Calculated properties

Zr2Nb3C2N3 (Cm) (+4.5% uniaxial strain along [100]) was studied in DFT (PBEsol), where its a equals 10.97 Å, its b equals 3.151 Å, its unit-cell parameter c equals 7.764 Å, its density equals 7.594 g/cm³, its mean nearest-neighbour distance equals 2.208 Å and its shortest C–neighbor distance in the first coordination shell equals 2.162 Å.
Within DFT (PBE), Fe<sub>2</sub>Co<sub>3</sub>Ni intermetallic (No. 8) (under biaxial strain of +0.75% in the (100) plane) is found to have an a of 8.362 Å, a b of 4.036 Å, a unit-cell parameter c of 4.952 Å, a density of 8.450 g/cm³, a mean nearest-neighbour distance of 2.407 Å and a shortest Ni–neighbor distance in the first coordination shell of 2.459 Å.
As1 Cd1 Cl1 Mn1 (No. 160) (under biaxial strain of +2% in the (10-10) plane) was studied in DFT (PBE) (remark: not the ground state), where its a equals 4.203 Å, its unit-cell parameter c equals 21.58 Å, its density equals 4.104 g/cm³, its mean nearest-neighbour distance equals 2.548 Å, its shortest Mn–neighbor distance in the first coordination shell equals 2.510 Å and its first-shell Mn bond distance (max.) equals 2.584 Å.
A free-standing 2D crystal of ordered GeTe<sub>0.5</sub>Se<sub>0.5</sub> (uniaxially strained by +1% along a shortest lattice vector) was studied in DFT (PBE), where its a equals 4.147 Å, its b equals 4.345 Å, its mean nearest-neighbour distance equals 2.625 Å, its thickness between the outermost atoms equals 2.825 Å, its shortest Se–neighbor distance in the first coordination shell equals 2.526 Å and its first-shell Se bond distance (max.) equals 2.697 Å.
Within r2SCAN meta-GGA, Cl1 Cs2 F1 (No. 166) is found to have an a of 4.538 Å, a unit-cell parameter c of 22.92 Å, a density of 3.903 g/cm³, a mean nearest-neighbour distance of 3.162 Å, a shortest Cl–neighbor distance in the first coordination shell of 3.431 Å and a first-shell Cl bond distance (max.) of 3.431 Å.
Within DFT (PBE), alpha-quartz SiO<sub>2</sub> (uniaxial strain ε = +1% along [1-100]) is found to have an a of 5.059 Å, a unit-cell parameter c of 5.503 Å, a density of 2.467 g/cm³, a mean nearest-neighbour distance of 1.626 Å, a shortest Si–neighbor distance in the first coordination shell of 1.626 Å and a first-shell Si bond distance (max.) of 1.629 Å. Experiment gives unstrained SiO2 (low quartz (α-quartz), P3121) a = 4.913 Å. Experiment gives unstrained SiO2 (α-quartz (low quartz), P3121) a density of 2.65 g/cm³.
Within DFT (PBE), InGaAl2N4 (P3m1) (+1% uniaxial strain along [0001]) is found to have an a of 3.244 Å, a unit-cell parameter c of 10.77 Å, a density of 4.981 g/cm³, a mean nearest-neighbour distance of 1.949 Å, a shortest Ga–neighbor distance in the first coordination shell of 1.984 Å and a first-shell Ga bond distance (max.) of 1.990 Å.
the calcium cobalt boride Ca<sub>4</sub>Co<sub>13</sub>B<sub>4</sub> (No. 65) was studied in DFT (PBE), where its a equals 12.07 Å, its b equals 12.18 Å and its unit-cell parameter c equals 3.915 Å.